{"formula": "−1%-strained GaSb with one Tl atom knocked off its site", "xc": "DFT-PBEsol", "E_f(FP) [eV]": 2.87}